Task: estimate the LAK on r2SCAN geometries result for a Zn atom (bonded to 4 O at 1.92 to 2.13 Å) in a-Ga-Zn-O (cation ratio Ga:Zn = 1:5) (quenched, defect-free, sample ID 5) (remark: such values missed their lab check; a learned potential made the glass).
Answer: C_Q (e²qQ/h) of ⁶⁷Zn 29.6 MHz

Q: What does r²SCAN give for a Zn atom (bonded to 4 O; 3.97 Å from the defect) at interstitial H (charge -1; as H on metal; nearest metals In at 1.7 Å, Ga at 2.4 Å, Ga at 2.9 Å, In at 2.9 Å and In at 3.2 Å) in a-InGaZnO (In:Ga:Zn = 3:1:1) (remark: such values missed their lab check; a learned potential made the glass; usually not the lowest form at this charge; the sign means little, as η is near 1)?
A: The C_Q (e²qQ/h) of ⁶⁷Zn is 15.2 MHz and the quadrupolar asymmetry parameter ηQ is 0.93.

Q: What does HSE06 on r2SCAN geometries give for a Zn atom (bonded to 4 O; to 5 O without the defect; 2.34 Å from the defect) at an O vacancy holding one H (charge +1; as H on metal; the missing O was bonded to 2 In and 2 Zn; nearest metals Zn at 2.0 Å, In at 2.2 Å, Zn at 2.3 Å, In at 2.4 Å and In at 2.8 Å) in a-In-Zn-O (cation ratio In:Zn = 1:5) (remark: such values missed their lab check; a learned potential made the glass)?
A: The C_Q (e²qQ/h) of ⁶⁷Zn is 16.2 MHz.

Q: What does r²SCAN give for a Zn atom (bonded to 4 O; 2.41 Å from the defect) at interstitial H (charge -1; as H on metal; nearest metals Zn at 1.6 Å, In at 1.9 Å, Zn at 2.4 Å, Zn at 3.1 Å and Zn at 3.4 Å) in a-In-Zn-O (cation ratio In:Zn = 1:3) (remark: such values missed their lab check; a learned potential made the glass; usually not the lowest form at this charge; the sign means little, as η is near 1)?
A: The C_Q (e²qQ/h) of ⁶⁷Zn is 30.0 MHz and the quadrupolar asymmetry parameter ηQ is 0.96.

Task: estimate the HSE06 on r2SCAN geometries result for a Zn atom (bonded to 4 O; 2.21 Å from the defect) at interstitial H (charge -1; as a hydroxyl; nearest metals Zn at 2.2 Å, Ga at 2.2 Å, In at 2.7 Å, Zn at 2.8 Å and Ga at 3.1 Å) in a-InGaZnO (In:Ga:Zn = 1:2:1) (remark: such values missed their lab check; a learned potential made the glass; metals trap two of the electrons, and in HSE06 such forms are almost never as stable as charge +1; the sign means little, as η is near 1).
Answer: C_Q (e²qQ/h) of ⁶⁷Zn -15.9 MHz

Task: estimate the LAK on r2SCAN geometries result for a Zn atom (neighbours O at 1.87, 1.87 and 1.99 Å; nearest metal Zn at 2.86 Å; 2.24 Å from the defect) at an O vacancy (charge +2; the missing O was bonded to 1 In, 2 Ga and 1 Zn; nearest metals In at 1.9 Å, Ga at 2.2 Å, Zn at 2.2 Å, Ga at 2.3 Å and Zn at 2.9 Å) in amorphous In-Ga-Zn oxide (In:Ga:Zn = 2:1:1) (remark: such values missed their lab check; a learned potential made the glass).
Answer: C_Q (e²qQ/h) of ⁶⁷Zn 47.8 MHz and quadrupolar asymmetry parameter ηQ 0.69

Q: What does HSE06 on r2SCAN geometries give for a Zn atom (bonded to 4 O; 3.21 Å from the defect) at an O vacancy holding one H (charge -1; as H on metal; the missing O was bonded to 2 In, 1 Ga and 1 Zn; nearest metals In at 1.8 Å, In at 2.2 Å, Ga at 2.4 Å, Zn at 2.8 Å and Zn at 3.4 Å) in a-InGaZnO (In:Ga:Zn = 2:1:3) (remark: such values missed their lab check; a learned potential made the glass; it may ionize in a larger cell; metals trap two of the electrons, and in HSE06 such forms are almost never as stable as charge +1; includes a lasting rearrangement of the glass)?
A: The C_Q (e²qQ/h) of ⁶⁷Zn is 24.8 MHz.

Task: estimate the r2SCAN with semicore states result for a Zn atom (bonded to 5 O at 1.99 to 2.13 Å) in amorphous Ga-Zn oxide (Ga:Zn = 1:2) (defect-free, quenched sample 3) (remark: such values missed their lab check; a learned potential made the glass).
Answer: C_Q (e²qQ/h) of ⁶⁷Zn -10.5 MHz

Q: What does LAK on r2SCAN geometries give for a Zn atom (bonded to 4 O and 1 H; to 4 O without the defect; 1.80 Å from the defect) at an O vacancy with one H 2.5 Å away (charge -1; as H on metal; the missing O was bonded to 1 Ga and 2 Zn; the metals nearest to the vacant site are Zn at 1.3 Å, Ga at 1.7 Å, Ga at 2.8 Å, Zn at 2.9 Å and Zn at 3.4 Å) in a-InGaZnO (In:Ga:Zn = 1:3:6) (remark: such values missed their lab check; a learned potential made the glass; metals trap two of the electrons, and in HSE06 such forms are almost never as stable as charge +1)?
A: The C_Q (e²qQ/h) of ⁶⁷Zn is -8.5 MHz.

Task: estimate the r²SCAN result for a Zn atom (bonded to 5 O; 2.54 Å from the defect) at an O vacancy (charge 0; the missing O was bonded to 3 Ga and 1 Zn; nearest metals Ga at 1.4 Å, Ga at 1.8 Å, Ga at 2.4 Å, Zn at 2.5 Å and Ga at 3.7 Å) in a-InGaZnO (In:Ga:Zn = 1:4:1) (remark: such values missed their lab check; a learned potential made the glass).
Answer: C_Q (e²qQ/h) of ⁶⁷Zn -31.0 MHz and quadrupolar asymmetry parameter ηQ 0.84

Task: estimate the HSE06 on r2SCAN geometries result for a Zn atom (bonded to 4 O; 2.92 Å from the defect) at an O vacancy holding one H (charge +1; as H on metal; the missing O was bonded to 2 Ga and 1 Zn; nearest metals Ga at 1.8 Å, Zn at 2.1 Å, Ga at 2.8 Å, Zn at 2.9 Å and Ga at 3.2 Å) in a-Ga-Zn-O (cation ratio Ga:Zn = 1:1) (remark: such values missed their lab check; a learned potential made the glass).
Answer: C_Q (e²qQ/h) of ⁶⁷Zn -15.1 MHz

Q: What does HSE06 on r2SCAN geometries give for a Zn atom (bonded to 4 O; 2.71 Å from the defect) at an O vacancy holding one H (charge -1; as H on metal; the missing O was bonded to 2 In and 2 Zn; nearest metals Zn at 1.9 Å, In at 2.1 Å, In at 2.3 Å, Zn at 2.7 Å and Zn at 3.2 Å) in a-In-Zn-O (cation ratio In:Zn = 1:2) (remark: such values missed their lab check; a learned potential made the glass; it may ionize in a larger cell; metals trap two of the electrons, and in HSE06 such forms are almost never as stable as charge +1)?
A: The C_Q (e²qQ/h) of ⁶⁷Zn is 25.5 MHz.

Q: What does LAK on r2SCAN geometries give for a Zn atom (bonded to 4 O at 1.93 to 2.00 Å) in a-InGaZnO (In:Ga:Zn = 5:1:6) (quenched, defect-free, sample ID 5) (remark: such values missed their lab check; a learned potential made the glass)?
A: The C_Q (e²qQ/h) of ⁶⁷Zn is 9.8 MHz.

Task: estimate the r²SCAN result for a Zn atom (bonded to 4 O; 3.98 Å from the defect) at interstitial H (charge +1; as a hydroxyl; nearest metals Zn at 2.6 Å, In at 2.6 Å, In at 2.7 Å, Zn at 2.9 Å and Ga at 3.2 Å) in a-InGaZnO4 cooled at a rate of 270 × 10¹² K/s (remark: such values missed their lab check; a learned potential made the glass; includes a lasting rearrangement of the glass).
Answer: C_Q (e²qQ/h) of ⁶⁷Zn 25.0 MHz and quadrupolar asymmetry parameter ηQ 0.78

Task: estimate the HSE06 on r2SCAN geometries result for a Zn atom (bonded to 4 O; to 5 O without the defect; 3.13 Å from the defect) at an O vacancy holding one H (charge +1; as H on metal; the missing O was bonded to 4 In; nearest metals In at 2.0 Å, In at 2.4 Å, In at 2.5 Å, In at 2.7 Å and Zn at 3.1 Å) in amorphous In-Zn oxide (In:Zn = 5:1) (remark: such values missed their lab check; a learned potential made the glass).
Answer: C_Q (e²qQ/h) of ⁶⁷Zn 44.9 MHz

Q: What does HSE06 on r2SCAN geometries give for a Zn atom (bonded to 4 O; 2.95 Å from the defect) at an O vacancy holding two H (charge +2; as one H on metal and a hydroxyl; the missing O was bonded to 3 In; nearest metals In at 1.9 Å, In at 2.3 Å, In at 2.7 Å, Zn at 3.3 Å and Zn at 3.4 Å) in a-In-Zn-O (cation ratio In:Zn = 1:1) (remark: such values missed their lab check; a learned potential made the glass; includes a lasting rearrangement of the glass)?
A: The C_Q (e²qQ/h) of ⁶⁷Zn is 49.9 MHz.